| Crystal | Symmetry | Theory | Result |
|---|---|---|---|
| Hf2Ti3Ge4 | P21/c | r2SCAN | ρλ along the worst axis 24.8 ×10⁻¹⁶ Ω m² |
| Ga₃Pd₂NiHf₃ | P6̄, no. 174 | r2SCAN | ρλ along the worst axis 350 ×10⁻¹⁶ Ω m² |
| Ca2Au2ZnIn3 | Cm | r2SCAN | ρλ along the worst axis 21.2 ×10⁻¹⁶ Ω m² |
| PtIrFe₂ | P4/mmm, no. 123 | r2SCAN | ρλ along the worst axis 18.1 ×10⁻¹⁶ Ω m² |
| CoMn₂Ge | P4/mmm, no. 123 | r2SCAN | ρλ along the worst axis 15.3 ×10⁻¹⁶ Ω m²; current spin polarisation P 88 % |
| Bi₄Pt₂Rh | C2/m, no. 12 | r2SCAN | ρλ along the worst axis 25.6 ×10⁻¹⁶ Ω m² |
| Sc₄SiN₃ | P6₃/mmc, no. 194 | r2SCAN | ρλ along the worst axis 108 ×10⁻¹⁶ Ω m² |
| NiFe₈Nb₃ | R3m, no. 160 | r2SCAN | ρλ along the worst axis 20.6 ×10⁻¹⁶ Ω m²; current spin polarisation P 25 % |
| Nb₃BAs | Cmcm, no. 63 | r2SCAN | ρλ along the worst axis 16.6 ×10⁻¹⁶ Ω m² |
| ZrHf₂Sb | Cmcm, no. 63 | r2SCAN | ρλ along the worst axis 30.9 ×10⁻¹⁶ Ω m² |
| KPdSb2 | R3m | r2SCAN+rVV10 | ρλ along the worst axis 242 ×10⁻¹⁶ Ω m² |
| Ti2Ta2Nb5 | P-1 | r2SCAN | ρλ along the worst axis 9.36 ×10⁻¹⁶ Ω m² |